DFT results

V6RhGa (Pm-3) was studied in r2SCAN, where its incompressibility equals 209 GPa. Nb2B (#87) was studied in r2SCAN, where its incompressibility equals 224 GPa. YPdGa2 (#63) was studied in r2SCAN, where its incompressibility equals 107 GPa. AlS (P2/m) was studied in r2SCAN, where its incompressibility equals 32 GPa. Within r2SCAN, Mg2InB2 (P-6m2) is found to have an incompressibility of 91 GPa. Within r2SCAN, Si20C3 (#223) is found to have an incompressibility of 96 GPa. Ba3Hf2O7 (I4/mmm) was studied in r2SCAN, where its incompressibility equals 135 GPa. Y3O (#167) was studied in r2SCAN, where its incompressibility equals 71 GPa. SrNdGaGeO6 (#2) was studied in r2SCAN, where its incompressibility equals 191 GPa. Within r2SCAN, InBr3 (P-3) is found to have an incompressibility of 24 GPa. Within r2SCAN, PbCuOTe (P4/nmm) is found to have an incompressibility of 27 GPa. Within r2SCAN+rVV10, LiSrP (#194) is found to have an incompressibility of 49 GPa.